Calculated properties

* Y7Ga3N2 in Cmmm, No. 65: r²SCAN plasma frequency 1.98 eV, rms Fermi velocity 3.13 ×10⁵ m/s, resistivity times mean free path 40.0 ×10⁻¹⁶ Ω m², lowest plasma frequency 1.85 eV, highest plasma frequency 2.23 eV, resistivity times mean free path along best axis 32.7 ×10⁻¹⁶ Ω m²
* Sc2Au2Zn in P4/mbm, No. 127: r²SCAN plasma frequency 4.58 eV, rms Fermi velocity 4.51 ×10⁵ m/s, resistivity times mean free path 11.5 ×10⁻¹⁶ Ω m², lowest plasma frequency 3.96 eV, highest plasma frequency 5.61 eV, resistivity times mean free path along best axis 7.03 ×10⁻¹⁶ Ω m²
* Fe2TaS3 in P21/m, No. 11: r2SCAN+rVV10 plasma frequency 1.19 eV, rms Fermi velocity 2.03 ×10⁵ m/s, resistivity times mean free path 80.6 ×10⁻¹⁶ Ω m², lowest plasma frequency 0.47 eV, highest plasma frequency 1.79 eV, resistivity times mean free path along best axis 41.0 ×10⁻¹⁶ Ω m²
* TiMnSn in P63/mmc: r²SCAN plasma frequency 4.23 eV, rms Fermi velocity 4.54 ×10⁵ m/s, resistivity times mean free path 13.7 ×10⁻¹⁶ Ω m², lowest plasma frequency 3.43 eV, highest plasma frequency 5.50 eV, resistivity times mean free path along best axis 9.52 ×10⁻¹⁶ Ω m²
* LaSc2Cu2Ga2 in R-3m, No. 166: r²SCAN plasma frequency 2.15 eV, rms Fermi velocity 3.32 ×10⁵ m/s, resistivity times mean free path 36.9 ×10⁻¹⁶ Ω m², lowest plasma frequency 2.10 eV, highest plasma frequency 2.25 eV, resistivity times mean free path along best axis 36.5 ×10⁻¹⁶ Ω m²
* Sr2MgZn2 in P4/mbm, No. 127: r²SCAN plasma frequency 4.03 eV, rms Fermi velocity 4.55 ×10⁵ m/s, resistivity times mean free path 15.9 ×10⁻¹⁶ Ω m², lowest plasma frequency 3.77 eV, highest plasma frequency 4.50 eV, resistivity times mean free path along best axis 13.5 ×10⁻¹⁶ Ω m²
* YPt9Sn2 in P4/mmm, No. 123: r²SCAN plasma frequency 2.91 eV, rms Fermi velocity 3.40 ×10⁵ m/s, resistivity times mean free path 21.5 ×10⁻¹⁶ Ω m², lowest plasma frequency 2.73 eV, highest plasma frequency 2.99 eV, resistivity times mean free path along best axis 20.3 ×10⁻¹⁶ Ω m²
* SrRhPtGa2 in P4/nmm, No. 129: r²SCAN plasma frequency 4.41 eV, rms Fermi velocity 6.05 ×10⁵ m/s, resistivity times mean free path 15.8 ×10⁻¹⁶ Ω m², lowest plasma frequency 3.16 eV, highest plasma frequency 4.91 eV, resistivity times mean free path along best axis 12.8 ×10⁻¹⁶ Ω m²
* CoNi2Rh in I4/mmm: r²SCAN plasma frequency 6.43 eV, rms Fermi velocity 5.01 ×10⁵ m/s, resistivity times mean free path 7.01 ×10⁻¹⁶ Ω m², lowest plasma frequency 6.21 eV, highest plasma frequency 6.54 eV, resistivity times mean free path along best axis 6.95 ×10⁻¹⁶ Ω m²
* LaMgCuAu in F-43m, No. 216: r²SCAN plasma frequency 5.12 eV, rms Fermi velocity 4.87 ×10⁵ m/s, resistivity times mean free path 10.2 ×10⁻¹⁶ Ω m²
* Y10Ga3As3 in P-62m, No. 189: r²SCAN plasma frequency 1.39 eV, rms Fermi velocity 2.15 ×10⁵ m/s, resistivity times mean free path 60.7 ×10⁻¹⁶ Ω m², lowest plasma frequency 1.17 eV, highest plasma frequency 1.49 eV, resistivity times mean free path along best axis 58.6 ×10⁻¹⁶ Ω m²
* HfFe4In in F-43m, No. 216: r²SCAN plasma frequency 2.92 eV, rms Fermi velocity 2.18 ×10⁵ m/s, resistivity times mean free path 15.7 ×10⁻¹⁶ Ω m², spin polarisation of current 41 %